Calculated properties

CCCH$_{2}$CH$_{2}$CH(O)CO on Ir(100) by rev-vdW-DF2 => d(C_ads–Ir_surf), shortest 2.01 Å, d(O_ads–Ir_surf), shortest 2.08 Å, max. C-C bond length (adsorbate) 1.57 Å, longest C-O bond length in the adsorbate 1.42 Å